Computed values

Formula; Symmetry; Case; Functional; Remark; Ideal cleavage strength (rigid separation, estimated at the opening where the r2SCAN stress peaks) [GPa]; Relative shift of the maximum traction from the pure-crystal value, estimated at the opening of maximum traction in r2SCAN [%]
hexagonal SiC (carborundum); P6₃mc; decohesion at a (0001) layer of interstitial hydrogen atoms, 4H phase, planar H concentration 12.2 at./nm², i.e. 1 per primitive surface unit cell, electrically neutral cell, plane spacing d = 1.89 Å at the cut, Si termination facing C termination; r2SCAN+rVV10 on r2SCAN geometries; "not checked against measurements; the guests by themselves already part the crystal"; 1.33; -97.7